Simulation summary

At the r2SCAN+rVV10 level, an individual HCl molecule on an unsupported graphene monolayer containing a single-ring six-vacancy cluster with 6 N_C substitutions on its rim (remark: r2SCAN+rVV10 missed its lab check on the few such cases measured) shows an energy relative to the free gas (at the transition state for passing through) of 0.64 eV, an adsorption energy (in its physisorption well, negative if bound) of -0.510 eV and a barrier to pass through the sheet from its physisorption well of 1.15 eV.